First-principles data

compound	space group	system	theory	result	experimental value
HfN2Sc	P-3m1	-	r²SCAN	ρ 8.76 g cm⁻³; energy relative to the most stable decomposition products 353 meV atom⁻¹; E_coh 6.75 eV per atom; density of states at the Fermi level 0.23 per eV per atom	-
OZr3	P321	-	r²SCAN	ρ 6.67 g cm⁻³; energy relative to the most stable decomposition products 78 meV atom⁻¹; E_coh 6.42 eV per atom; density of states at the Fermi level 0.44 per eV per atom	-
AlC23NSi23	P3m1	-	r²SCAN	ρ 3.22 g cm⁻³; energy relative to the most stable decomposition products 30 meV atom⁻¹; E_coh 6.38 eV per atom	-
F12Sn3Sr	C2	-	r²SCAN	ρ 4.33 g cm⁻³; energy relative to the most stable decomposition products 21 meV atom⁻¹; E_coh 4.33 eV per atom	-
BaLa2O4	P63mc	-	r²SCAN+rVV10	ρ 6.46 g cm⁻³; energy relative to the most stable decomposition products 108 meV atom⁻¹; E_coh 6.54 eV per atom	-
NiGaGe	F-43m	-	r²SCAN	ρ 7.51 g cm⁻³; energy relative to the most stable decomposition products 30 meV atom⁻¹; E_coh 4.06 eV per atom; density of states at the Fermi level 0.33 per eV per atom	-
Ga2Ge2O7	P2/m	-	r²SCAN	ρ 5.93 g cm⁻³; energy relative to the most stable decomposition products 12 meV atom⁻¹; E_coh 4.96 eV per atom	-
AlTaN2	P63/mmc	-	r²SCAN	ρ 10.40 g cm⁻³; energy relative to the most stable decomposition products 114 meV atom⁻¹; E_coh 6.66 eV per atom	-
Y3Ta12NbO36	P1	no spin	r²SCANh	ρ 8.19 g cm⁻³	-
Na2O6SiU	P4_2/m	-	r²SCAN	ρ 5.05 g cm⁻³; energy relative to the most stable decomposition products 0 meV atom⁻¹; E_coh 5.82 eV per atom	Na2O6SiU (I41/acd): density 4.85 g/cm³ (single crystal)
layered monoclinic GeSe2	-	-	r²SCAN+rVV10	ρ 4.34 g cm⁻³; energy relative to the most stable decomposition products 9 meV atom⁻¹; E_coh 3.45 eV per atom	density 4.39 g/cm³ (layered, α-GeS2 type); GeSe2 (phase not stated): cohesive energy 3.14 eV per atom (heats of formation)
Cr3S6Ti	P-31c	-	r²SCAN	ρ 3.67 g cm⁻³; energy relative to the most stable decomposition products 8 meV atom⁻¹; E_coh 4.47 eV per atom	-
CdMgP4Si2	I-4	-	r²SCAN	ρ 3.13 g cm⁻³; energy relative to the most stable decomposition products -2 meV atom⁻¹; E_coh 3.62 eV per atom	-
HgIr8W	I4/mmm	-	r²SCAN	ρ 21.30 g cm⁻³; E_coh 6.60 eV per atom; density of states at the Fermi level 0.611 per eV per atom	-
AsBr2Ca2Rb	P-3m1	-	r²SCAN+rVV10	ρ 3.58 g cm⁻³; energy relative to the most stable decomposition products 25 meV atom⁻¹; E_coh 3.73 eV per atom	-
InLa3O6	Cmc2_1	-	r²SCAN+rVV10	ρ 6.40 g cm⁻³; energy relative to the most stable decomposition products 42 meV atom⁻¹; E_coh 6.50 eV per atom	-
B3CN2Rb2Sr	P1	-	r²SCAN+rVV10	ρ 2.32 g cm⁻³; energy relative to the most stable decomposition products 65 meV atom⁻¹; E_coh 5.13 eV per atom; density of states at the Fermi level 0.27 per eV per atom	-
Nb2S4Sb3	P2_1/m	-	r²SCAN+D3	ρ 5.57 g cm⁻³; energy relative to the most stable decomposition products 35 meV atom⁻¹; density of states at the Fermi level 0.35 per eV per atom	-
F24Ga4Li6PbZn	P312	-	r²SCAN+rVV10	ρ 4.74 g cm⁻³; energy relative to the most stable decomposition products 21 meV atom⁻¹; E_coh 4.23 eV per atom	-
Ga4N6Zn3	P6_3mc	-	r²SCAN	ρ 6.22 g cm⁻³; energy relative to the most stable decomposition products 39 meV atom⁻¹; E_coh 3.80 eV per atom	-
Al5BeCs2Ge2Ir8	I4/mmm	-	r²SCAN+rVV10	ρ 11.01 g cm⁻³; energy relative to the most stable decomposition products 62 meV atom⁻¹; E_coh 5.86 eV per atom; density of states at the Fermi level 0.37 per eV per atom	-
NiTi(PO4)2	Pnnm	-	r²SCAN+U	ρ 3.80 g cm⁻³; energy relative to the most stable decomposition products 37 meV atom⁻¹	-
Hf5Mg6N12Sc	P2/m	-	LDA	ρ 8.04 g cm⁻³; energy relative to the most stable decomposition products 35 meV atom⁻¹; density of states at the Fermi level 0.19 per eV per atom	-
BaGa3Ni5	P-6m2	-	r²SCAN	ρ 7.56 g cm⁻³; energy relative to the most stable decomposition products 45 meV atom⁻¹; E_coh 4.07 eV per atom; density of states at the Fermi level 0.57 per eV per atom	-